Calculated properties

When Mo2W5 (R-3m, rhombohedral) is calculated with DFT-PBEsol (remark: without LO-TO splitting), the highest optical phonon frequency at Γ is 236 cm-1. When Li3NbSe2Te2 (Cmm2, orthorhombic) is calculated with hybrid DFT (HSE06) (remark: without LO-TO splitting), the highest optical phonon frequency at Γ is 391 cm-1. We ran PET-OMat-S (machine-learned potential) on Cd3Zn4Te7 (R3m, rhombohedral) (remark: without LO-TO splitting) and found that its highest optical phonon frequency at Γ is 183 cm-1. When NaPbIrH6 (F-43m, cubic) is calculated with SevenNet-0 (machine-learned potential) (remark: without LO-TO splitting), the highest optical phonon frequency at Γ is 2043 cm-1.